Formula, System, Method, Remark, Energy relative to the wurtzite film [meV per formula unit]
"GaN in the flat-layer P6_3/mmc-type hexagonal structure (planarity imposed), 25% of cation sites occupied by Sc", "epitaxially strained to the (0001) plane of the wurtzite phase at +2% biaxial strain, single Ga36Sc12N48 SQS", DFT (r2SCAN), not checked against measurements, 288.4
layered hexagonal (held flat) AlN with In on 16.7% of the cation sites, "clamped to the wurtzite phase's (0001) plane at +1% biaxial strain, one quasi-random Al40In8N48 cell", DFT (r2SCAN), not checked against measurements, 439.4
"GaN in the flat-layer P6_3/mmc-type hexagonal structure (planarity imposed), 50% of cation sites occupied by Sc", "epitaxially strained to the (0001) plane of the wurtzite phase at -2% biaxial strain, single Ga24Sc24N48 SQS", r2SCAN+rVV10, not checked against measurements, 292.8
"AlN in the flat-layer P6_3/mmc-type hexagonal structure (planarity imposed), 4.17% of cation sites occupied by B", "epitaxially strained to the (0001) plane of the wurtzite phase at +1% biaxial strain, single Al46B2N48 SQS", r2SCAN+rVV10, not checked against measurements, 358.2
layered hexagonal (held flat) AlN, clamped to the wurtzite phase's (0001) plane at +3% biaxial strain, DFT (r2SCAN), not checked against measurements, 221.2
"AlN:Ca,Si (8.33 and 8.33 cat%, respectively), layered hexagonal structure with the layers fixed flat", "epitaxially strained to the (0001) plane of the wurtzite phase at +1% biaxial strain, single Al40Ca4Si4N48 SQS", DFT (r2SCAN), not checked against measurements, 398.5
"AlN in the flat-layer P6_3/mmc-type hexagonal structure (planarity imposed), 8.33% of cation sites occupied by Sc", "epitaxially strained to the (0001) plane of the wurtzite phase at -1% biaxial strain, single Al44Sc4N48 SQS", DFT (LDA), not checked against measurements, 426.0
"ZnO, layered hexagonal structure, planar layers (constrained)", "film constrained in plane to the (0001) net of the wurtzite phase, equibiaxial strain +1%", DFT (PBEsol), not checked against measurements, 198.6
layered hexagonal (held flat) AlN with Zn on 8.33% of the cation sites and Si on 8.33% of the cation sites, "clamped to the wurtzite phase's (0001) plane at -1% biaxial strain, one quasi-random Al40Zn4Si4N48 cell", DFT (PBEsol), not checked against measurements, 490.3
"Al0.75Sc0.25N in the flat-layer P6_3/mmc-type hexagonal structure (planarity imposed), 16.7% of cation sites occupied by Y", "epitaxially strained to the (0001) plane of the wurtzite phase at +2% biaxial strain, single Al28Sc12Y8N48 SQS", r2SCAN+rVV10, not checked against measurements, 139.7
"GaN in the flat-layer P6_3/mmc-type hexagonal structure (planarity imposed), 16.7% of cation sites occupied by Gd", "epitaxially strained to the (0001) plane of the wurtzite phase at +2% biaxial strain, single Ga40Gd8N48 SQS", DFT (LDA), not checked against measurements, 367.0
"AlN in the flat-layer P6_3/mmc-type hexagonal structure (planarity imposed), 33.3% of cation sites occupied by Gd", "epitaxially strained to the (0001) plane of the wurtzite phase at -2% biaxial strain, single Al32Gd16N48 SQS", r2SCAN+rVV10, not checked against measurements, 473.5
"GaN in the flat-layer P6_3/mmc-type hexagonal structure (planarity imposed), 4.17% of cation sites occupied by B", "epitaxially strained to the (0001) plane of the wurtzite phase at 0% biaxial strain, single Ga46B2N48 SQS", HSE06 on r2SCAN+rVV10 geometries, not checked against measurements, 532.6
"GaN in the flat-layer P6_3/mmc-type hexagonal structure (planarity imposed), 8.33% of cation sites occupied by La", "epitaxially strained to the (0001) plane of the wurtzite phase at 0% biaxial strain, single Ga44La4N48 SQS", DFT (LDA), not checked against measurements, 506.9
"GaN in the flat-layer P6_3/mmc-type hexagonal structure (planarity imposed), 33.3% of cation sites occupied by La", "epitaxially strained to the (0001) plane of the wurtzite phase at +2% biaxial strain, single Ga32La16N48 SQS", HSE06 on r2SCAN+rVV10 geometries, not checked against measurements, 282.4
"GaN in the flat-layer P6_3/mmc-type hexagonal structure (planarity imposed), 8.33% of cation sites occupied by Gd", "epitaxially strained to the (0001) plane of the wurtzite phase at +1% biaxial strain, single Ga44Gd4N48 SQS", DFT (LDA), not checked against measurements, 463.6